Computed values

Q: What does MACE-MPA-0 (machine-learned potential) give for Al2NP (space group P-4m2) (remark: doubtful: it relaxed to a cell whose proportions differ from the given one's by over 8%)?
A: The formation energy per atom is -0.86 eV atom⁻¹.

Q: What does MACE-MPA-0 (machine-learned potential) give for the titanium niobium nitride Ti2NbN3 (space group P-3m1)?
A: The formation energy per atom is -1.53 eV atom⁻¹.

Q: What does DFT (LDA) give for the cobalt ruthenium silicide CoRu3Si8 (space group Pm-3m)?
A: The formation energy per atom is -0.39 eV atom⁻¹.

Q: What does DFT (LDA) give for ZnMg3KAsO3 (space group Amm2) (remark: doubtful: it includes the strain energy of another functional's geometry)?
A: The formation energy per atom is -1.68 eV atom⁻¹.

Task: estimate the DFT-PBE result for the tin oxide SnO2 (space group R32) (remark: doubtful).
Answer: formation energy per atom -1.28 eV atom⁻¹
Experiment gives SnO2 (tetragonal, P42/mnm) a formation enthalpy of -580.7 kJ/mol (298 K).

Task: estimate the SevenNet-l3i5 (machine-learned potential) result for MgGeO2 (space group P21/m) (remark: doubtful: it relaxed to a cell whose proportions differ from the given one's by over 8%).
Answer: formation energy per atom -1.73 eV atom⁻¹

Q: What does r2SCAN+D4 give for the mercury zinc telluride HgZnTe2 (space group R3m) (remark: doubtful: it includes the strain energy of another functional's geometry)?
A: The formation energy per atom is -0.34 eV atom⁻¹.

Q: What does PET-MAD-S 1.6 (machine-learned potential) give for the potassium tantalum niobium sulfide K4Ta3NbS12 (space group R3m)?
A: The formation energy per atom is -1.24 eV atom⁻¹.

Task: estimate the DFT (LDA) result for a sheet of Ga2TeSe (space group P-3m1) (1 layer) (remark: doubtful: it includes the strain energy of another functional's geometry).
Answer: formation energy per atom -0.38 eV atom⁻¹

Q: What does DFT (LDA) give for a freestanding sheet of TiSSe (space group P3m1) (1L)?
A: The formation energy per atom is -1.31 eV atom⁻¹.

Q: What does DFT-PBE give for the indium aluminum oxide InAl3O6 (space group R3) (remark: doubtful: it includes the strain energy of another functional's geometry)?
A: The formation energy per atom is -2.53 eV atom⁻¹.

Task: estimate the PET-OMat-S (machine-learned potential) result for Ge2SSe (space group P21/m) (remark: doubtful: it includes the strain energy of another functional's geometry).
Answer: formation energy per atom -0.23 eV atom⁻¹

Q: What does DFT (LDA) give for SnSiGe2 (space group Pm)?
A: The formation energy per atom is 0.07 eV atom⁻¹.

Task: estimate the DFT (LDA) result for the indium gallium aluminum phosphide InGa2Al3P6 (space group Cm) (remark: doubtful: it includes the strain energy of another functional's geometry).
Answer: formation energy per atom -0.45 eV atom⁻¹

Q: What does PBE+D3(BJ) give for a freestanding sheet of VAsBr (space group P3m1) (1L)?
A: The formation energy per atom is -0.22 eV atom⁻¹.

Q: What does DFT-PBE give for YScLaSbO6 (space group R3)?
A: The formation energy per atom is -2.85 eV atom⁻¹.

Task: estimate the MACE-MPA-0 (machine-learned potential) result for the sodium tin selenide Na2SnSe3 (space group P-1).
Answer: formation energy per atom -0.78 eV atom⁻¹

Q: What does AM05 give for the titanium nickel germanide Ti6Ni16Ge7 (space group Fm-3m) (remark: doubtful: it includes the strain energy of another functional's geometry)?
A: The formation energy per atom is -0.56 eV atom⁻¹.

Task: estimate the PET-MAD-S 1.6 (machine-learned potential) result for WMoN2 (space group Pnnm).
Answer: formation energy per atom -0.41 eV atom⁻¹

Task: estimate the DFT (LDA) result for the aluminum gallium arsenide AlGa2As3 (space group P3m1) (remark: doubtful: it includes the strain energy of another functional's geometry).
Answer: formation energy per atom -0.38 eV atom⁻¹

Task: estimate the BLYP result for the barium iron tantalum oxide Ba2FeTaO6 (space group P4/mmm) (remark: doubtful: it includes the strain energy of another functional's geometry).
Answer: formation energy per atom -2.79 eV atom⁻¹

Task: estimate the PET-OMAD-S (machine-learned potential) result for the zinc cadmium aluminum selenide ZnCdAl4Se8 (space group C2).
Answer: formation energy per atom -0.78 eV atom⁻¹

Q: What does DFT-PBEsol give for ZnBaAsF (space group P4/nmm)?
A: The formation energy per atom is -1.92 eV atom⁻¹.

Q: What does DFT-r2SCAN give for Nb5Hf3C7N (space group Amm2)?
A: The formation energy per atom is -1.00 eV atom⁻¹.

Q: What does DFT-PBEsol give for CdMnTe2 (space group P3m1) (remark: not the ground state)?
A: The formation energy per atom is -0.13 eV atom⁻¹.

Q: What does rVV10 give for WMo3S4Se4 (space group R3m) (remark: doubtful: it includes the strain energy of another functional's geometry)?
A: The formation energy per atom is -0.73 eV atom⁻¹.

Task: estimate the PET-OMat-S (machine-learned potential) result for the Mn-Cr-Ga compound MnCrGa2 (space group Fm-3m).
Answer: formation energy per atom -0.01 eV atom⁻¹

Q: What does DFT-PBEsol give for Zn4Te3S (space group P-43m)?
A: The formation energy per atom is -0.46 eV atom⁻¹.

Task: estimate the DFT-PBE result for CoNiSi2 (space group Pmn21).
Answer: formation energy per atom -0.53 eV atom⁻¹

Task: estimate the PET-MAD-S 1.6 (machine-learned potential) result for Hf6CN5 (space group C2/m).
Answer: formation energy per atom -1.81 eV atom⁻¹

Q: What does MS2 give for the Ti-Ta-W compound TiTaW2 (space group P-3m1) (remark: doubtful: it includes the strain energy of another functional's geometry)?
A: The formation energy per atom is -0.03 eV atom⁻¹.

Task: estimate the DFT-PBE result for Hf2SiGe3N8 (space group Cm) (remark: doubtful: it includes the strain energy of another functional's geometry).
Answer: formation energy per atom -0.61 eV atom⁻¹